KHoMo2O8 [Pbcn] / r²SCAN / average phonon frequency of the K atoms: 115 1/cm / average phonon frequency of the Ho atoms: 128 1/cm / average phonon frequency of the Mo atoms: 286 1/cm / average phonon frequency of the O atoms: 444 1/cm
Na4Al3Si3O12 [P-43n] / r²SCAN / mean phonon frequency: 455 1/cm / TD derived from the average phonon frequency: 874 K / widest gap in the phonon density of states: 194 1/cm / energy of zero-point lattice vibrations: 84.7 meV atom⁻¹ / gravimetric heat capacity at constant volume (298 K): 0.827 J/g·K
LaFeSi2 [Cmcm] / r²SCAN / average phonon frequency of the La atoms: 118 1/cm / average phonon frequency of the Fe atoms: 193 1/cm / average phonon frequency of the Si atoms: 268 1/cm
Sr2CoNbO6 [Fm-3m] / r²SCAN+U / average phonon frequency of the Sr atoms: 132 1/cm / average phonon frequency of the Co atoms: 336 1/cm / average phonon frequency of the Nb atoms: 271 1/cm / average phonon frequency of the O atoms: 433 1/cm
ZnFeRhO4 [Imma] / r²SCAN+U / average phonon frequency of the Zn atoms: 183 1/cm / average phonon frequency of the Fe atoms: 236 1/cm / average phonon frequency of the Rh atoms: 254 1/cm / average phonon frequency of the O atoms: 472 1/cm
PtGeO4 [C2/m] / r²SCAN+rVV10 / average phonon frequency of the Pt atoms: 212 1/cm / average phonon frequency of the Ge atoms: 265 1/cm / average phonon frequency of the O atoms: 528 1/cm
CaFe2O4-type SrY2O4 / r²SCAN / average phonon frequency of the Sr atoms: 138 1/cm / average phonon frequency of the Y atoms: 196 1/cm / average phonon frequency of the O atoms: 370 1/cm
InAl2N3 [Cc] / r²SCAN / average phonon frequency of the In atoms: 169 1/cm / average phonon frequency of the Al atoms: 424 1/cm / average phonon frequency of the N atoms: 585 1/cm
Sr6HfO8 [Fm-3m] / r²SCAN / average phonon frequency of the Sr atoms: 145 1/cm / average phonon frequency of the Hf atoms: 157 1/cm / average phonon frequency of the O atoms: 352 1/cm
In2HfSe3 [P2_1/m] / r²SCAN+rVV10 / mean phonon frequency: 106 1/cm / TD derived from the average phonon frequency: 203 K / widest gap in the phonon density of states: 0 1/cm / energy of zero-point lattice vibrations: 19.7 meV atom⁻¹ / gravimetric heat capacity at constant volume (298 K): 0.226 J/g·K
Sr2Cu2ZrS5 [C2/m] / r²SCAN / average phonon frequency of the Sr atoms: 106 1/cm / average phonon frequency of the Cu atoms: 124 1/cm / average phonon frequency of the Zr atoms: 139 1/cm / average phonon frequency of the S atoms: 238 1/cm
double perovskite Sr2GdRuO6 / r²SCAN / average phonon frequency of the Sr atoms: 125 1/cm / average phonon frequency of the Gd atoms: 147 1/cm / average phonon frequency of the Ru atoms: 267 1/cm / average phonon frequency of the O atoms: 384 1/cm
Sr2Pd2In [C2/c] / r²SCAN / average phonon frequency of the Sr atoms: 101 1/cm / average phonon frequency of the Pd atoms: 95 1/cm / average phonon frequency of the In atoms: 108 1/cm
LaYO2Te [I4mm] / r²SCAN / average phonon frequency of the La atoms: 137 1/cm / average phonon frequency of the Y atoms: 168 1/cm / average phonon frequency of the O atoms: 393 1/cm / average phonon frequency of the Te atoms: 83 1/cm
Cu2CdSnTe3S [Cm] / r²SCAN+rVV10 / mean phonon frequency: 132 1/cm / TD derived from the average phonon frequency: 252 K / widest gap in the phonon density of states: 72 1/cm / energy of zero-point lattice vibrations: 24.5 meV atom⁻¹ / gravimetric heat capacity at constant volume (298 K): 0.247 J/g·K
E-phase TiNiSi / r²SCAN / mean phonon frequency: 272 1/cm / TD derived from the average phonon frequency: 521 K / widest gap in the phonon density of states: 77 1/cm / energy of zero-point lattice vibrations: 50.5 meV atom⁻¹ / gravimetric heat capacity at constant volume (298 K): 0.477 J/g·K